Calculated properties

GaOF in P4$_1$2$_1$2 by r2SCAN -> heat of formation -2.4 eV/atom
AgMn2InTe4 in I-42m by r2SCAN+rVV10 -> heat of formation -0.4 eV/atom